{"compound": "monoclinic Cs₃Ta₂S₁₁", "space_group": "P2₁/c", "method": "r2SCAN+rVV10 shifted to the HSE06 gap", "n (λ = 589 nm, E at 42° to c)": 2.29, "n (E ∥ b, λ = 589 nm)": 2.37, "index of refraction at 29° to the a-axis for a wavelength of 589 nm": 2.45}
{"compound": "rhombohedral Cs₆OCl₄", "space_group": "R3̄c", "method": "r2SCAN+rVV10 shifted to the HSE06 gap", "index of refraction at 589 nm for light polarized perpendicular to the c-axis": 1.70, "refractive index n in the crystallographic c direction at λ = 589 nm": 1.69}
{"compound": "monoclinic Ca₂Bi₁₀O₁₇", "space_group": "Cm", "method": "r2SCAN+rVV10 shifted to the HSE06 gap", "refractive index n in the crystallographic c direction at λ = 589 nm": 2.44, "refractive index along a* (λ = 589 nm)": 2.48, "n (E ∥ b, λ = 589 nm)": 2.55}
{"compound": "monoclinic CsSBr₂", "space_group": "C2", "method": "r2SCAN+rVV10 shifted to the HSE06 gap", "index of refraction at 25° to the a-axis for a wavelength of 589 nm": 1.71, "n (E ∥ b, λ = 589 nm)": 1.89, "n (λ = 589 nm, E at 24° to c)": 2.59}
{"compound": "monoclinic Cs₃LaPu₂S₆", "space_group": "C2/m", "method": "r2SCAN+rVV10 shifted to the HSE06 gap", "refractive index at 589 nm for light polarized nearly perpendicular to the ab plane": 2.10, "index of refraction at 7° to the a-axis for a wavelength of 589 nm": 2.29, "n (E ∥ b, λ = 589 nm)": 2.32}
{"compound": "orthorhombic ZnTeO₄", "space_group": "Pnc2", "method": "r2SCAN shifted to the HSE06 gap", "real part of the refractive index for E ∥ a at 589 nm": 2.12, "n (E ∥ b, λ = 589 nm)": 2.11, "refractive index n in the crystallographic c direction at λ = 589 nm": 2.09}
{"compound": "Li4DyHo3S8", "space_group": "R-3m", "method": "r2SCAN shifted to the HSE06 gap", "index of refraction at 589 nm for light polarized perpendicular to the c-axis": 2.48, "refractive index n in the crystallographic c direction at λ = 589 nm": 2.36}
{"compound": "CaHoCuSe3", "space_group": "Cmcm", "method": "r2SCAN shifted to the HSE06 gap", "real part of the refractive index for E ∥ a at 589 nm": 2.88, "n (E ∥ b, λ = 589 nm)": 2.81, "refractive index n in the crystallographic c direction at λ = 589 nm": 2.85}
{"compound": "rhombohedral KTi₂V₃O₁₂", "space_group": "R3̄c", "method": "r2SCAN shifted to the HSE06 gap", "index of refraction at 589 nm for light polarized perpendicular to the c-axis": 2.18, "refractive index n in the crystallographic c direction at λ = 589 nm": 2.19}
{"compound": "monoclinic KNbS₃", "space_group": "P2₁/m", "method": "r2SCAN+rVV10 shifted to the HSE06 gap", "n (E ∥ b, λ = 589 nm)": 2.88, "refractive index at 589 nm for light polarized nearly perpendicular to the ab plane": 2.70, "index of refraction at 3° to the a-axis for a wavelength of 589 nm": 2.83}
{"compound": "C12H16Br2", "space_group": "P21/c", "method": "r2SCAN+rVV10 shifted to the HSE06 gap", "n (E ∥ b, λ = 589 nm)": 1.75, "index of refraction at 39° to the a-axis for a wavelength of 589 nm": 1.86, "n (λ = 589 nm, E at 43° to c)": 2.06}
{"compound": "rhombohedral CeZrV₂O₆", "space_group": "R3", "method": "r2SCAN+U shifted to the HSE06 gap", "index of refraction at 589 nm for light polarized perpendicular to the c-axis": 2.51, "refractive index n in the crystallographic c direction at λ = 589 nm": 1.94}
{"compound": "monoclinic Ca₂MgIrO₆", "space_group": "C2/m", "method": "r2SCAN shifted to the HSE06 gap", "n (λ = 589 nm, E at 25° to c)": 3.04, "index of refraction at 51° to the a-axis for a wavelength of 589 nm": 3.22, "n(589 nm) at 24° from the b axis": 3.60}
{"compound": "NaAgTcCl6", "space_group": "P-31c", "method": "r2SCAN shifted to the HSE06 gap", "index of refraction at 589 nm for light polarized perpendicular to the c-axis": 2.19, "refractive index n in the crystallographic c direction at λ = 589 nm": 2.22}
{"compound": "orthorhombic Rb₂MnTiS₄", "space_group": "Fddd", "method": "r2SCAN+rVV10 shifted to the HSE06 gap", "real part of the refractive index for E ∥ a at 589 nm": 2.34, "n (E ∥ b, λ = 589 nm)": 2.11, "refractive index n in the crystallographic c direction at λ = 589 nm": 2.09}
{"compound": "triclinic C₁₀H₂₆Cl₂MgN₆O₈", "space_group": "P1̄", "method": "r2SCAN+rVV10 shifted to the HSE06 gap", "n(589 nm) at 32° from the b axis": 1.52, "n (λ = 589 nm, E at 35° to c)": 1.71, "index of refraction at 18° to the a-axis for a wavelength of 589 nm": 1.84}
{"compound": "monoclinic MnGaF₅", "space_group": "C2/c", "method": "r2SCAN+U shifted to the HSE06 gap", "refractive index n in the crystallographic c direction at λ = 589 nm": 1.46, "n (E ∥ b, λ = 589 nm)": 1.47, "refractive index along a* (λ = 589 nm)": 1.48}
{"compound": "triclinic Sr₁₂Mn₆O₂₃", "space_group": "P1̄", "method": "r2SCAN+U shifted to the HSE06 gap", "n (λ = 589 nm, E at 44° to c)": 2.30, "real part of the refractive index for E ∥ a at 589 nm": 2.39, "n (λ = 589 nm, E at 47° to c)": 2.40}
{"compound": "Fe2OBr2", "space_group": "Fddd", "method": "r2SCAN+U shifted to the HSE06 gap", "real part of the refractive index for E ∥ a at 589 nm": 2.20, "n (E ∥ b, λ = 589 nm)": 2.21, "refractive index n in the crystallographic c direction at λ = 589 nm": 2.18}
{"compound": "monoclinic Cs₂YAcS₄", "space_group": "P2/m", "method": "r2SCAN+rVV10 shifted to the HSE06 gap", "refractive index along c* at a wavelength of 589 nm": 2.16, "n (E ∥ b, λ = 589 nm)": 2.23, "real part of the refractive index for E ∥ a at 589 nm": 2.24}
{"compound": "PbPa2MoO8", "space_group": "Cmmm", "method": "r2SCAN shifted to the HSE06 gap", "real part of the refractive index for E ∥ a at 589 nm": 2.50, "n (E ∥ b, λ = 589 nm)": 2.25, "refractive index n in the crystallographic c direction at λ = 589 nm": 2.80}
{"compound": "triclinic MgV₆O₅F₁₉", "space_group": "P1", "method": "r2SCAN+U+rVV10 shifted to the HSE06 gap", "refractive index at 589 nm for light polarized nearly perpendicular to the ab plane": 1.80, "index of refraction at 13° to the a-axis for a wavelength of 589 nm": 1.92, "n(589 nm) at 13° from the b axis": 2.01}
{"compound": "alpha-Y₂Si₂O₇", "method": "r2SCAN shifted to the HSE06 gap", "n (λ = 589 nm, E at 34° to c)": 1.77, "n(589 nm) at 18° from the b axis": 1.78, "index of refraction at 37° to the a-axis for a wavelength of 589 nm": 1.80}
{"compound": "hexagonal NiO₂", "space_group": "P6₃mc", "method": "r2SCAN+U+rVV10 shifted to the HSE06 gap", "index of refraction at 589 nm for light polarized perpendicular to the c-axis": 3.61, "refractive index n in the crystallographic c direction at λ = 589 nm": 2.80}
{"compound": "rhombohedral CsBiSe₂", "space_group": "R3m", "method": "r2SCAN shifted to the HSE06 gap with spin–orbit coupling", "index of refraction at 589 nm for light polarized perpendicular to the c-axis": 3.88, "refractive index n in the crystallographic c direction at λ = 589 nm": 3.39}
{"compound": "orthorhombic SrCa₃Mn₃TiO₁₂", "space_group": "Amm2", "method": "r2SCAN+U shifted to the HSE06 gap", "real part of the refractive index for E ∥ a at 589 nm": 2.72, "n (E ∥ b, λ = 589 nm)": 2.67, "refractive index n in the crystallographic c direction at λ = 589 nm": 2.67}
{"compound": "triclinic C₁₃H₁₀F₂N₂O₃", "space_group": "P1̄", "method": "r2SCAN+rVV10 shifted to the HSE06 gap", "index of refraction at 13° to the a-axis for a wavelength of 589 nm": 1.50, "n (λ = 589 nm, E at 8° to c)": 1.89, "RI (λ = 589 nm, close to the ac-plane normal)": 1.92}
{"compound": "monoclinic Ba₃Al₂As₄", "space_group": "C2/c", "method": "r2SCAN+rVV10 shifted to the HSE06 gap", "refractive index along c* at a wavelength of 589 nm": 3.55, "real part of the refractive index for E ∥ a at 589 nm": 3.69, "n (E ∥ b, λ = 589 nm)": 3.78}
{"compound": "monoclinic Sr₂UZrO₆", "space_group": "P2₁/c", "method": "r2SCAN+U shifted to the HSE06 gap", "n (λ = 589 nm, E at 14° to c)": 2.04, "n (E ∥ b, λ = 589 nm)": 2.05, "index of refraction at 49° to the a-axis for a wavelength of 589 nm": 2.06}
{"compound": "rhombohedral As₂TeSe₂", "space_group": "R3m", "method": "r2SCAN+rVV10 shifted to the HSE06 gap", "index of refraction at 589 nm for light polarized perpendicular to the c-axis": 5.84, "refractive index n in the crystallographic c direction at λ = 589 nm": 7.25}
{"compound": "orthorhombic PbSmCuSe₃", "space_group": "Cmcm", "method": "r2SCAN+rVV10 shifted to the HSE06 gap", "real part of the refractive index for E ∥ a at 589 nm": 3.76, "n (E ∥ b, λ = 589 nm)": 3.42, "refractive index n in the crystallographic c direction at λ = 589 nm": 3.41}
{"compound": "monoclinic Cs₂MnP₄O₁₂", "space_group": "P2₁/c", "method": "r2SCAN+U shifted to the HSE06 gap", "refractive index at 589 nm for light polarized nearly perpendicular to the ab plane": 1.59, "index of refraction at 8° to the a-axis for a wavelength of 589 nm": 1.60, "n (E ∥ b, λ = 589 nm)": 1.61}